## cubic WO₃, (001) in-plane biaxial strain of +0.8%
DFT-r2SCAN results
wavenumber of the lowest-lying optical phonon at the Brillouin zone centre (negative if imaginary): -313.1 cm^-1

## orthorhombic ordered PdGe₀.₅Si₀.₅ [Pmc2₁]
SevenNet-0 (machine-learned potential) results
wavenumber of the lowest-lying optical phonon at the Brillouin zone centre (negative if imaginary): 52.70 cm^-1

## CuPt-ordered In₀.₅Ga₀.₅As, -1.5% biaxial strain in (0001), no Poisson relaxation
PET-OMAD-S (machine-learned potential) results
wavenumber of the lowest-lying optical phonon at the Brillouin zone centre (negative if imaginary): 39.24 cm^-1

## InSbSTe2, sheet
revPBE+D3(BJ) results
wavenumber of the lowest-lying optical phonon at the Brillouin zone centre (negative if imaginary): 29.97 cm^-1

## cubic Ca₂AuN [Fm3̄m]
MACE-MPA-0 (machine-learned potential) results
wavenumber of the lowest-lying optical phonon at the Brillouin zone centre (negative if imaginary): -57.15 cm^-1

## tetragonal NaO [P4₂/mmc]
MACE-MPA-0 (machine-learned potential) results
wavenumber of the lowest-lying optical phonon at the Brillouin zone centre (negative if imaginary): -557.4 cm^-1

## monoclinic ordered Zn₀.₅Cd₀.₅Ga₂Se₄ [C2]
PET-OMat-S+D3(BJ) (machine-learned potential) results
wavenumber of the lowest-lying optical phonon at the Brillouin zone centre (negative if imaginary): 41.07 cm^-1

## wurtzite InN [P6₃mc], [0001], [11̄00] shear strain component = +1.2%
GFN1-xTB (tight binding) results
wavenumber of the lowest-lying optical phonon at the Brillouin zone centre (negative if imaginary): 67.72 cm^-1

## orthorhombic ordered Si₀.₅Ge₀.₅ [Ama2], under uniaxial strain of +1.6% in the [100] direction, other dimensions fixed
DFT (LDA) results
wavenumber of the lowest-lying optical phonon at the Brillouin zone centre (negative if imaginary): 73.68 cm^-1

## γ-CuTi-type TiAg
MACE-MPA-0 (machine-learned potential) results
wavenumber of the lowest-lying optical phonon at the Brillouin zone centre (negative if imaginary): 85.10 cm^-1

## 2H-SiC, at 12 GPa, starting from the wurtzite structure
DFT-PBEsol results
wavenumber of the lowest-lying optical phonon at the Brillouin zone centre (negative if imaginary): 250.9 cm^-1
direction-averaged optical dielectric constant: 7.008
experimental value: SiC (2H, P63mc) at ambient pressure: electronic permittivity 6.84 (along c)

## wurtzite GaSb [P63mc]
BLYP results
wavenumber of the lowest-lying optical phonon at the Brillouin zone centre (negative if imaginary): 36.29 cm^-1

## rhombohedral ordered CdS₀.₆Se₀.₄ [R3m], (0001) in-plane biaxial strain of -1%
PET-OMAD-S+D3(BJ) (machine-learned potential) results
wavenumber of the lowest-lying optical phonon at the Brillouin zone centre (negative if imaginary): 21.13 cm^-1

## wurtzite ZnSe [P63mc], +0.75% biaxial strain in the (0001) plane
DFT-PBEsol results
wavenumber of the lowest-lying optical phonon at the Brillouin zone centre (negative if imaginary): 53.30 cm^-1

## Ga2AlN3 [P3m1]
DFT-PBE results
wavenumber of the lowest-lying optical phonon at the Brillouin zone centre (negative if imaginary): 122.5 cm^-1

## CdZnO2 [R3m], +1% uniaxial strain along [0001]
DFT-PBE results
wavenumber of the lowest-lying optical phonon at the Brillouin zone centre (negative if imaginary): 63.80 cm^-1

## rutile SnO₂ [P4₂/mnm]
PW91 results
wavenumber of the lowest-lying optical phonon at the Brillouin zone centre (negative if imaginary): 108.6 cm^-1

## β-GaSe, (0001) in-plane biaxial strain of +2.4%
PET-MAD-S 1.6+D3(BJ) (machine-learned potential) results
wavenumber of the lowest-lying optical phonon at the Brillouin zone centre (negative if imaginary): 19.30 cm^-1

## SnSi3 [R-3m], on the lattice of GeSi3
PET-OMAD-S (machine-learned potential) results
wavenumber of the lowest-lying optical phonon at the Brillouin zone centre (negative if imaginary): -115.0 cm^-1

## monoclinic ordered W₀.₂₅Mo₀.₇₅O₃ [Pm]
r2SCAN+rVV10 results
wavenumber of the lowest-lying optical phonon at the Brillouin zone centre (negative if imaginary): 47.08 cm^-1

## monoclinic TaMoC₂ [C2/m]
MACE-MPA-0 (machine-learned potential) results
wavenumber of the lowest-lying optical phonon at the Brillouin zone centre (negative if imaginary): -52.78 cm^-1

## Mg₂H₂O₃, freestanding sheet, biaxial in-plane strain ε = +1.5%
DFT-PBEsol results
wavenumber of the lowest-lying optical phonon at the Brillouin zone centre (negative if imaginary): 133.8 cm^-1

## Pb3Hg2Te5 [C2/m]
MACE-MPA-0 (machine-learned potential) results
wavenumber of the lowest-lying optical phonon at the Brillouin zone centre (negative if imaginary): -27.65 cm^-1

## orthorhombic Li₂PdO₂ [Immm], (100) in-plane biaxial strain of +1%
RPBE results
wavenumber of the lowest-lying optical phonon at the Brillouin zone centre (negative if imaginary): 228.2 cm^-1

## trigonal LiCu₂ [P3̄m1]
DFT-PBE results
wavenumber of the lowest-lying optical phonon at the Brillouin zone centre (negative if imaginary): 84.93 cm^-1

## cubic HfHg₂ [Fd3̄m]
DFT-PBEsol results
wavenumber of the lowest-lying optical phonon at the Brillouin zone centre (negative if imaginary): -63.80 cm^-1

## tetragonal Al₃As₂Sb [I4̄m2]
SevenNet-l3i5 (machine-learned potential) results
wavenumber of the lowest-lying optical phonon at the Brillouin zone centre (negative if imaginary): 77.64 cm^-1

## tetragonal ordered Sn₀.₅Ge₀.₂₅Si₀.₂₅ [P4̄m2]
PBE+D3(BJ) results
wavenumber of the lowest-lying optical phonon at the Brillouin zone centre (negative if imaginary): 52.93 cm^-1

## zircon-type LuVO₄ [I4₁/amd]
PET-OMat-S (machine-learned potential) results
wavenumber of the lowest-lying optical phonon at the Brillouin zone centre (negative if imaginary): 97.89 cm^-1

## alpha-NiS [P6₃/mmc], -1% strain applied along the [11̄00] axis
DFT (LDA) results
wavenumber of the lowest-lying optical phonon at the Brillouin zone centre (negative if imaginary): 104.8 cm^-1

## NbSe2 [P63/mmc]
PBE+D3(BJ) results
wavenumber of the lowest-lying optical phonon at the Brillouin zone centre (negative if imaginary): 32.24 cm^-1

## hcp Pd [P6₃/mmc], (101̄0) in-plane biaxial strain of -2%
EAM (force field) results
wavenumber of the lowest-lying optical phonon at the Brillouin zone centre (negative if imaginary): 87.83 cm^-1